Computed values

Sn3Al3In2Mg16 in P1, middle impurity pair by PET-MAD-S 1.6 (machine-learned potential) (remark: doubtful: the cells may differ in a second way, such as a distortion that only some of them made, so their differences needn't come from the stated change) -> pair association energy (negative favors association) 0.005 eV
Ga2Sc6CN7 in R-3m, middle impurity pair by PBEsol (remark: doubtful: it includes the strain energy of another functional's geometry) -> pair association energy (negative favors association) -0.299 eV
Cd3Ag2Hg10Te15 in P1, close pair by MACE-MPA-0 (machine-learned potential) (remark: doubtful: the cells may differ in a second way, such as a distortion that only some of them made, so their differences needn't come from the stated change) -> pair association energy (negative favors association) 0.279 eV
Na8CdSb3 in Cm, middle pair by r²SCAN (remark: doubtful: it includes the strain energy of another functional's geometry) -> pair association energy (negative favors association) -0.400 eV
CdPd7Si4 in P1, close pair by PET-OMAD-S (machine-learned potential) (remark: doubtful: the cells may differ in a second way, such as a distortion that only some of them made, so their differences needn't come from the stated change) -> pair association energy (negative favors association) -0.809 eV
Si8Ge7S in Cm, close pair by CHGNet 0.3.0 (machine-learned potential) -> pair association energy (negative favors association) -0.103 eV
Ge3Si12P in P1, far pair by LDA (remark: doubtful: it includes the strain energy of another functional's geometry) -> pair association energy (negative favors association) -0.001 eV
Y2Sc2Si2O9F in P1, close pair by PET-OMat-S (machine-learned potential) -> pair association energy (negative favors association) -0.072 eV
ZnAl11W2Nb2 in Cm, long dopant–dopant distance by r2SCAN+SOC (remark: doubtful: it includes the strain energy of another functional's geometry) -> pair association energy (negative favors association) 0.199 eV
W4PS5Se2 in Cm, middle impurity pair by GFN1-xTB (tight binding) -> pair association energy (negative favors association) -0.293 eV
In8O11N in P1, near pair by r2SCAN+rVV10 (remark: doubtful: it includes the strain energy of another functional's geometry) -> pair association energy (negative favors association) 0.098 eV
Re2Sn2AsS7 in Cm, middle impurity pair by LDA (remark: doubtful: it includes the strain energy of another functional's geometry) -> pair association energy (negative favors association) 0.152 eV
ordered BSi6.5Sn7.5 in P1, middle impurity pair by LAK (remark: doubtful: it includes the strain energy of another functional's geometry) -> pair association energy (negative favors association) 0.007 eV
Ga2B4GeP5 in Cm, near pair by RPBE+D3 (remark: doubtful) -> pair association energy (negative favors association) -0.444 eV
Bi7Sb in Pm, middle impurity pair by PBEsol (remark: doubtful: the cell, or its vacuum, may be too small for this result) -> pair association energy (negative favors association) -0.008 eV
Si6CN7 in P3, long dopant–dopant distance by PW91 (remark: doubtful: it includes the strain energy of another functional's geometry) -> pair association energy (negative favors association) -0.616 eV
Sn3Si15Ge16Sb2 in Cm, middle pair by SevenNet-0 (machine-learned potential) -> pair association energy (negative favors association) -0.007 eV
Si7P in Amm2, middle pair by PET-OMAD-S (machine-learned potential) -> pair association energy (negative favors association) 0.273 eV
In7Sb7S7P2Te12 in R3, long dopant–dopant distance by PBEsol+D3 (remark: doubtful: it includes the strain energy of another functional's geometry) -> pair association energy (negative favors association) 0.397 eV
Nb8HfN9 in I41md, long dopant–dopant distance by PET-MAD-S 1.6 (machine-learned potential) -> pair association energy (negative favors association) 0.064 eV
Ge3Sc6Sb6As2Te19 in Cm, close pair by PET-OMat-S (machine-learned potential) (remark: doubtful: it includes the strain energy of another functional's geometry) -> pair association energy (negative favors association) -0.761 eV
AlMg5Sr3Sb6 in C2/m, long dopant–dopant distance by PBEsol (remark: doubtful) -> pair association energy (negative favors association) -0.025 eV
Ag2MgNa5O4 in C2, long dopant–dopant distance by PBE (remark: doubtful: it includes the strain energy of another functional's geometry) -> pair association energy (negative favors association) 0.107 eV
Li5CuNb2S8 in P1, close pair by LDA (remark: doubtful: it includes the strain energy of another functional's geometry) -> pair association energy (negative favors association) 0.001 eV